Relaxed structures from a DFT study of Be on Si's site at the Si core of the 90° Shockley partial in SiC (F-43m)

They can include metastable forms and reference structures, such as a clean host or a free molecule. Learned potentials proposed many of the starting structures, and made any amorphous part.

The defect in the dipole's cell (BeC288Si287), relaxed in r2SCAN:
576
Lattice="15.0888 -15.1411 0.0158 16.9147 15.1411 -0.0209 0 0 12.3218" pbc="T T T"
C 15.709 -12.921 0.016
Si 17.456 -12.267 0.018
C 12.054 -10.42 0.013
C 17.391 -10.387 0.012
Si 13.837 -9.781 0.012
C 8.446 -7.884 0.018
C 13.825 -7.887 0.006
Si 15.61 -7.254 0.005
C 20.928 -5.376 0.003
Si 22.702 -4.788 0.019
Si 6.658 -4.649 0.012
C 22.755 -2.899 0.02
C 27.852 -2.921 0.007
C 6.654 -2.694 0.009
Si 2.9 -2.184 0.019
C 2.636 -0.293 0.046
Si 0.813 0.332 0.012
C 27.267 2.155 0.007
C 5.788 2.335 0.008
Si 29.043 2.826 -0.003
C 12.827 4.724 -0.004
C 18.147 4.737 -0.003
C 23.546 4.683 0.029
Si 25.35 5.327 0.006
Si 14.6 5.356 -0.004
Si 19.947 5.362 0.003
C 9.339 7.232 -0.005
C 14.626 7.24 0.002
C 19.976 7.268 0.002
Si 11.094 7.839 0.015
Si 16.395 7.882 -0.002
Si 21.771 7.907 0.008
C 11.085 9.709 0.045
C 16.371 9.773 -0.004
C 21.771 9.83 -0.001
Si 12.829 10.348 0.004
Si 18.138 10.413 -0.006
C 18.052 12.306 -0.01
Si 14.476 12.904 -0.016
Si 5.787 0.591 0.054
Si 23.54 2.755 0.064
Si 24.526 -2.327 0.169
C 25.058 -0.502 0.607
C 26.593 -0.497 1.317
Si 8.437 0.568 1.44
C 20.017 -10.333 1.548
C 11.134 -7.896 1.549
C 16.491 -7.881 1.546
C 21.77 -7.874 1.543
Si 12.934 -7.261 1.548
Si 23.542 -7.299 1.542
Si 18.263 -7.245 1.544
C 12.972 -5.36 1.544
C 18.293 -5.364 1.54
Si 20.07 -4.751 1.542
Si 9.391 -4.697 1.527
Si 14.778 -4.734 1.541
C 20.151 -2.865 1.534
C 9.459 -2.794 1.495
C 14.881 -2.841 1.537
Si 21.926 -2.272 1.549
Si 11.329 -2.186 1.52
Si 16.696 -2.206 1.531
C 22.17 -0.38 1.485
C 11.586 -0.299 1.501
C 16.92 -0.319 1.515
Si 13.414 0.329 1.514
Si 18.75 0.312 1.491
Si 30.177 0.311 1.515
C 13.601 2.208 1.524
C 18.948 2.201 1.521
C 8.364 2.323 1.518
Si 15.393 2.843 1.526
Si 20.786 2.806 1.529
Si 10.122 2.897 1.515
Si 4.974 2.959 1.54
C 15.477 4.73 1.534
C 20.841 4.713 1.54
C 26.242 4.663 1.54
C 10.189 4.755 1.528
Si 6.707 5.396 1.482
Si 11.956 5.354 1.536
Si 17.262 5.367 1.535
C 17.29 7.261 1.538
Si 13.738 7.86 1.543
Si 19.075 7.897 1.54
C 13.716 9.742 1.546
C 19.059 9.799 1.536
Si 15.466 10.391 1.536
Si 20.844 10.448 1.538
C 15.381 12.279 1.525
Si 17.12 12.931 1.527
C 16.897 14.823 1.526
C 13.052 -12.938 1.55
Si 14.812 -12.293 1.557
C 14.737 -10.406 1.553
Si 11.132 -9.812 1.554
Si 16.505 -9.766 1.553
Si 7.548 -7.233 1.56
C 23.544 -5.446 1.556
C 7.565 -5.295 1.553
Si 25.293 -4.844 1.621
C 3.871 -2.785 1.557
Si 26.969 -2.334 1.554
Si 5.675 -2.124 1.567
C 5.43 -0.232 1.64
Si 3.45 0.394 1.584
C 3.245 2.258 1.558
Si 26.267 2.723 1.553
Si 22.65 5.33 1.566
C 11.98 7.224 1.551
C 22.67 7.257 1.55
C 25.268 -2.998 1.713
C 24.38 2.106 1.655
Si 23.919 0.23 1.867
Si 8.602 -2.143 3.042
C 9.031 -0.299 2.962
C 19.539 -0.333 3.048
C 29.284 -0.339 3.015
Si 21.336 0.269 3.013
Si 27.404 0.261 2.965
Si 7.557 2.981 3.042
C 15.709 -12.923 3.099
Si 17.452 -12.269 3.113
C 12.05 -10.428 3.092
C 17.389 -10.391 3.098
Si 13.834 -9.786 3.091
Si 19.145 -9.741 3.092
C 8.444 -7.888 3.098
C 13.825 -7.892 3.086
C 19.127 -7.874 3.089
Si 15.61 -7.257 3.085
Si 20.896 -7.268 3.078
Si 10.244 -7.247 3.09
C 15.649 -5.367 3.079
C 20.903 -5.409 3.084
C 10.271 -5.328 3.083
Si 22.671 -4.847 3.087
Si 12.09 -4.716 3.083
Si 17.435 -4.733 3.079
Si 6.66 -4.645 3.1
C 22.679 -3.019 3.085
C 27.855 -2.907 3.101
C 12.172 -2.813 3.084
C 17.536 -2.846 3.072
C 6.662 -2.674 3.104
Si 2.889 -2.193 3.093
Si 14.02 -2.2 3.076
Si 19.326 -2.222 3.071
C 2.641 -0.301 3.101
C 14.232 -0.314 3.069
Si 0.823 0.331 3.079
Si 16.069 0.323 3.06
Si 10.815 0.358 3.068
C 10.987 2.231 3.055
C 16.26 2.209 3.063
C 21.651 2.158 3.092
C 27.242 2.16 3.066
C 5.797 2.383 3.098
Si 12.76 2.849 3.067
Si 18.069 2.84 3.064
Si 29.032 2.814 3.064
C 12.831 4.727 3.076
C 18.148 4.735 3.072
C 23.542 4.681 3.128
C 7.562 4.821 3.057
Si 25.35 5.323 3.087
Si 9.329 5.39 3.066
Si 14.603 5.358 3.076
Si 19.948 5.358 3.079
C 9.336 7.247 3.077
C 14.626 7.24 3.081
C 19.976 7.266 3.079
Si 11.103 7.838 3.096
Si 16.394 7.881 3.078
Si 21.772 7.905 3.086
C 11.094 9.694 3.125
C 16.368 9.771 3.075
C 21.77 9.832 3.079
Si 12.829 10.352 3.092
Si 18.133 10.409 3.074
C 18.044 12.301 3.065
Si 14.471 12.913 3.057
Si 23.528 2.755 3.184
Si 24.36 -2.35 3.264
Si 6.001 0.554 3.275
C 23.845 -0.514 3.729
Si 8.091 0.533 4.327
C 22.302 -0.5 4.399
C 26.737 -0.384 4.549
C 13.036 -12.942 4.627
Si 14.804 -12.3 4.637
C 14.732 -10.411 4.634
C 20.019 -10.347 4.645
Si 11.15 -9.79 4.633
Si 16.5 -9.769 4.636
C 11.144 -7.886 4.627
C 16.487 -7.884 4.628
C 21.773 -7.869 4.625
Si 12.939 -7.256 4.624
Si 23.546 -7.286 4.633
Si 7.545 -7.239 4.639
Si 18.259 -7.248 4.626
C 12.979 -5.359 4.617
C 18.288 -5.37 4.622
C 23.546 -5.429 4.641
C 7.555 -5.307 4.638
Si 20.063 -4.763 4.62
Si 9.373 -4.68 4.63
Si 14.781 -4.732 4.617
C 20.137 -2.888 4.615
C 3.818 -2.83 4.63
C 9.41 -2.752 4.63
C 14.887 -2.842 4.609
Si 21.909 -2.328 4.607
Si 26.964 -2.277 4.631
Si 11.298 -2.164 4.639
Si 16.697 -2.204 4.609
Si 5.585 -2.146 4.642
C 16.916 -0.317 4.598
Si 13.412 0.338 4.625
Si 18.728 0.317 4.589
Si 30.157 0.307 4.575
C 3.244 2.236 4.64
C 13.62 2.216 4.607
C 18.935 2.206 4.607
C 8.422 2.337 4.578
Si 15.407 2.845 4.607
Si 20.766 2.819 4.616
Si 26.337 2.803 4.638
Si 4.963 2.932 4.647
Si 10.18 2.907 4.6
C 15.483 4.732 4.614
C 20.833 4.721 4.624
C 26.277 4.707 4.623
C 10.207 4.768 4.606
Si 22.642 5.339 4.648
Si 6.691 5.414 4.602
Si 11.974 5.367 4.621
Si 17.265 5.364 4.614
C 11.985 7.233 4.634
C 17.288 7.255 4.617
C 22.664 7.258 4.631
Si 13.745 7.864 4.623
Si 19.069 7.886 4.619
C 13.721 9.74 4.625
C 19.043 9.781 4.615
Si 15.467 10.394 4.615
Si 20.821 10.421 4.618
C 15.38 12.285 4.603
Si 17.121 12.931 4.606
C 16.9 14.824 4.593
Si 25.303 -4.83 4.68
C 25.282 -2.976 4.737
C 5.162 -0.283 4.709
C 11.549 -0.278 4.66
Si 3.42 0.347 4.67
C 24.554 2.14 4.741
Si 24.989 0.256 4.953
C 7.815 -0.292 5.993
Si 21.507 0.261 6.042
C 12.202 -2.833 6.144
Si 14.037 -2.2 6.147
Si 19.337 -2.217 6.146
Si 8.328 -2.145 6.106
C 14.286 -0.317 6.137
C 19.624 -0.333 6.092
C 29.367 -0.342 6.131
Si 16.083 0.324 6.135
Si 27.569 0.26 6.083
C 16.268 2.212 6.147
C 21.682 2.159 6.133
C 11.064 2.344 6.146
Si 18.069 2.844 6.148
Si 7.58 2.948 6.125
C 7.568 4.8 6.136
Si 9.336 5.388 6.148
Si 14.478 12.905 6.146
C 15.706 -12.926 6.18
Si 17.453 -12.278 6.188
C 12.054 -10.422 6.174
C 17.389 -10.393 6.177
Si 13.835 -9.782 6.173
Si 19.143 -9.734 6.177
C 8.444 -7.886 6.18
C 13.826 -7.889 6.166
C 19.134 -7.861 6.168
Si 10.246 -7.252 6.166
Si 15.609 -7.253 6.166
Si 20.905 -7.248 6.165
C 15.649 -5.363 6.159
C 20.927 -5.374 6.165
C 10.28 -5.34 6.152
Si 22.702 -4.787 6.18
Si 6.606 -4.699 6.177
Si 12.098 -4.725 6.154
Si 17.435 -4.729 6.159
C 22.756 -2.899 6.181
C 27.852 -2.919 6.168
C 6.532 -2.807 6.176
C 17.54 -2.84 6.15
Si 2.884 -2.193 6.182
C 2.624 -0.306 6.213
Si 0.816 0.325 6.177
Si 6.047 0.368 6.213
C 27.266 2.154 6.168
C 5.865 2.26 6.162
Si 23.539 2.755 6.225
Si 29.042 2.824 6.159
Si 12.815 2.897 6.152
C 18.147 4.735 6.157
C 23.545 4.682 6.189
C 12.861 4.762 6.16
Si 25.349 5.326 6.167
Si 14.622 5.376 6.158
Si 19.944 5.355 6.163
C 9.338 7.243 6.156
C 14.636 7.254 6.163
C 19.966 7.254 6.162
Si 11.102 7.849 6.177
Si 16.399 7.887 6.159
Si 21.756 7.886 6.169
C 11.085 9.713 6.205
C 16.369 9.775 6.157
C 21.736 9.789 6.16
Si 12.831 10.352 6.165
Si 18.133 10.409 6.156
C 18.041 12.299 6.151
Si 24.526 -2.327 6.329
Si 10.903 0.501 6.276
C 25.058 -0.501 6.768
Si 8.811 0.517 7.339
C 26.594 -0.497 7.478
C 9.424 -2.744 7.608
C 22.168 -0.379 7.645
Si 18.755 0.314 7.65
C 8.438 2.325 7.633
C 13.051 -12.939 7.712
Si 14.81 -12.295 7.718
C 14.735 -10.407 7.713
C 20.026 -10.364 7.703
Si 11.132 -9.813 7.714
Si 16.502 -9.766 7.714
C 11.135 -7.899 7.706
C 16.489 -7.88 7.706
C 21.772 -7.875 7.7
Si 12.935 -7.263 7.705
Si 23.544 -7.294 7.711
Si 7.547 -7.234 7.722
Si 18.261 -7.243 7.706
C 12.976 -5.364 7.696
C 18.292 -5.361 7.7
C 23.544 -5.445 7.717
C 7.558 -5.299 7.711
Si 9.379 -4.672 7.668
Si 14.779 -4.733 7.698
Si 20.069 -4.748 7.704
C 20.149 -2.863 7.695
C 3.838 -2.81 7.725
C 14.888 -2.84 7.691
Si 21.925 -2.272 7.71
Si 26.97 -2.333 7.716
Si 11.349 -2.161 7.668
Si 16.7 -2.202 7.688
Si 5.624 -2.142 7.743
C 11.763 -0.31 7.708
C 16.932 -0.315 7.671
Si 13.501 0.327 7.694
Si 30.178 0.31 7.678
Si 3.494 0.354 7.745
C 3.26 2.234 7.707
C 13.642 2.216 7.69
C 18.951 2.202 7.683
Si 26.266 2.723 7.714
Si 15.416 2.85 7.692
Si 20.787 2.806 7.691
Si 4.986 2.907 7.7
Si 10.19 2.946 7.683
C 15.49 4.736 7.697
C 20.841 4.711 7.702
C 26.242 4.662 7.701
C 10.213 4.795 7.696
Si 22.65 5.328 7.728
Si 6.694 5.408 7.683
Si 11.981 5.378 7.701
Si 17.269 5.369 7.698
C 11.988 7.242 7.714
C 17.291 7.26 7.7
C 22.668 7.253 7.712
Si 13.746 7.87 7.705
Si 19.071 7.892 7.701
C 13.719 9.748 7.708
C 19.048 9.789 7.699
Si 15.468 10.394 7.698
Si 20.828 10.432 7.7
C 15.381 12.28 7.688
Si 17.12 12.93 7.691
C 16.897 14.821 7.691
Si 25.294 -4.842 7.784
C 5.354 -0.255 7.816
C 24.379 2.107 7.817
C 25.267 -2.997 7.874
Si 23.917 0.23 8.028
C 9.108 -0.282 9.04
Si 27.404 0.261 9.126
Si 19.148 -9.748 9.249
C 13.825 -7.891 9.246
C 19.128 -7.877 9.242
Si 15.609 -7.255 9.245
Si 20.896 -7.271 9.246
Si 10.244 -7.246 9.241
C 15.648 -5.365 9.239
C 20.903 -5.41 9.242
C 10.274 -5.326 9.221
Si 12.096 -4.722 9.232
Si 17.434 -4.731 9.24
C 22.678 -3.018 9.246
C 12.192 -2.828 9.223
C 17.535 -2.843 9.233
Si 14.039 -2.198 9.23
Si 19.326 -2.22 9.233
Si 8.627 -2.104 9.182
C 14.302 -0.315 9.246
C 19.539 -0.331 9.211
C 29.284 -0.339 9.177
Si 0.829 0.329 9.242
Si 10.876 0.343 9.199
Si 16.102 0.323 9.231
Si 21.336 0.27 9.176
C 11.009 2.232 9.211
C 16.273 2.211 9.233
C 27.242 2.16 9.227
C 5.828 2.346 9.249
Si 18.076 2.843 9.23
Si 29.031 2.815 9.225
Si 12.773 2.851 9.224
Si 7.587 2.956 9.213
C 12.839 4.731 9.238
C 18.152 4.737 9.236
C 7.57 4.81 9.208
Si 25.35 5.324 9.249
Si 9.331 5.395 9.237
Si 14.608 5.36 9.237
Si 19.951 5.36 9.242
C 14.629 7.243 9.243
C 9.336 7.252 9.241
C 19.979 7.268 9.241
Si 16.396 7.882 9.24
Si 21.774 7.908 9.247
C 16.368 9.772 9.239
C 21.774 9.835 9.24
Si 18.134 10.409 9.238
C 18.044 12.3 9.234
Si 14.471 12.914 9.22
C 15.712 -12.924 9.255
Si 17.459 -12.275 9.259
C 12.05 -10.428 9.252
C 17.39 -10.394 9.251
Si 13.833 -9.785 9.251
C 8.445 -7.887 9.259
Si 22.671 -4.847 9.251
Si 6.666 -4.634 9.257
C 27.855 -2.906 9.263
C 6.669 -2.664 9.261
Si 2.889 -2.194 9.262
C 2.642 -0.303 9.267
C 21.651 2.159 9.255
Si 23.528 2.756 9.346
C 23.542 4.682 9.29
Si 11.103 7.841 9.261
C 11.094 9.696 9.288
Si 12.829 10.354 9.254
Si 24.359 -2.35 9.427
Si 6.071 0.512 9.415
C 23.844 -0.514 9.89
Si 8.22 0.558 10.449
C 22.302 -0.5 10.561
C 9.467 -2.785 10.748
C 26.736 -0.383 10.71
Si 30.157 0.308 10.737
C 8.409 2.336 10.709
Si 10.123 2.894 10.744
C 13.038 -12.941 10.788
Si 14.807 -12.299 10.794
C 14.733 -10.41 10.793
C 20.019 -10.339 10.79
Si 11.15 -9.789 10.792
Si 16.502 -9.769 10.791
C 11.144 -7.883 10.784
C 16.488 -7.884 10.787
C 21.772 -7.875 10.779
Si 12.939 -7.256 10.784
Si 23.542 -7.29 10.801
Si 7.55 -7.232 10.8
Si 18.26 -7.249 10.784
C 12.978 -5.361 10.776
C 18.287 -5.37 10.781
C 23.546 -5.429 10.803
C 7.57 -5.295 10.793
Si 20.063 -4.764 10.781
Si 25.302 -4.832 10.843
Si 9.394 -4.691 10.77
Si 14.781 -4.733 10.778
C 20.136 -2.888 10.777
C 3.85 -2.81 10.798
C 14.888 -2.843 10.773
Si 21.908 -2.328 10.769
Si 26.963 -2.277 10.793
Si 11.337 -2.192 10.767
Si 16.7 -2.204 10.774
Si 5.635 -2.124 10.81
C 11.61 -0.309 10.774
C 16.927 -0.317 10.775
Si 13.44 0.328 10.774
Si 18.733 0.317 10.759
Si 3.42 0.368 10.816
C 3.248 2.248 10.784
C 13.61 2.209 10.772
C 18.938 2.208 10.774
Si 15.401 2.843 10.771
Si 20.768 2.822 10.779
Si 26.337 2.803 10.8
Si 4.984 2.949 10.79
C 15.48 4.73 10.777
C 20.835 4.724 10.787
C 26.278 4.708 10.784
C 10.203 4.76 10.766
Si 22.645 5.343 10.811
Si 6.712 5.388 10.791
Si 11.959 5.358 10.779
Si 17.265 5.365 10.777
C 11.984 7.227 10.795
C 17.291 7.258 10.78
C 22.669 7.266 10.793
Si 13.741 7.86 10.784
Si 19.074 7.893 10.781
C 13.721 9.737 10.787
C 19.054 9.791 10.778
Si 15.467 10.394 10.777
Si 20.837 10.438 10.779
C 15.38 12.286 10.766
Si 17.121 12.933 10.769
C 16.899 14.826 10.754
C 25.282 -2.977 10.899
C 5.211 -0.265 10.883
C 24.554 2.14 10.902
Si 24.988 0.256 11.114
C 8.759 -0.25 12.162
Si 21.509 0.26 12.205
Si 27.569 0.26 12.244
Si 19.148 -9.73 12.328
C 19.134 -7.858 12.325
Si 10.248 -7.253 12.327
Si 20.911 -7.253 12.322
C 15.647 -5.364 12.322
C 10.284 -5.345 12.313
Si 12.1 -4.729 12.318
Si 17.436 -4.732 12.321
C 12.202 -2.836 12.31
C 17.539 -2.842 12.315
Si 14.036 -2.207 12.313
Si 19.338 -2.219 12.309
Si 8.555 -2.143 12.274
C 14.264 -0.321 12.312
C 19.627 -0.335 12.258
C 29.366 -0.342 12.291
Si 16.073 0.321 12.306
Si 10.787 0.39 12.272
C 10.964 2.242 12.296
C 16.258 2.209 12.312
C 21.683 2.16 12.296
Si 12.749 2.849 12.307
Si 18.066 2.844 12.311
Be 7.581 2.961 12.26
C 7.556 4.785 12.298
Si 9.287 5.356 12.303
